| Formula | Space group | Method | Result |
|---|---|---|---|
| Ge2S2SnTe | Cm, #8 | PET-OMAD-S (machine-learned potential) | highest phonon frequency at q = 0 for the cell used in the calculation 236.7 cm^-1 |
| CuSiSn2Sr | I4mm, #107 | r²SCAN+rVV10 | mean density of states in a window of roughly ±0.2 eV centred on EF 0.197 states/eV per atom |
| Cu3Ni | I4/mmm, #139 | r2SCAN | mean density of states in a window of roughly ±0.2 eV centred on EF 0.435 states/eV per atom; average electron speed at the Fermi level 5.734 10⁵ m/s; intraband plasma frequency ωp (isotropic average) 6.250 eV; bare in-plane plasma frequency ωp,ab 6.098 eV; free-carrier plasma energy in the c direction 6.542 eV; orientationally averaged ρλ figure of merit 8.227 10⁻¹⁶ Ω m² |
| Ca3ZnAg2 | P4/mmm | MS2 | E_form -0.19 eV/atom |
| HfLuNbO6 | P-31c, #163 | PBEsol | me* 1.28 mₑ |
| CsHS | P21/m | evGW0@r²SCAN | calculated E_gap 5.91 eV |
| Cu4NbPt | F-43m, #216 | WC | mean density of states in a window of roughly ±0.2 eV centred on EF 0.598 states/eV per atom |
| Ca4Nb2S9 | P63/m | r2SCAN | me* 0.84 mₑ |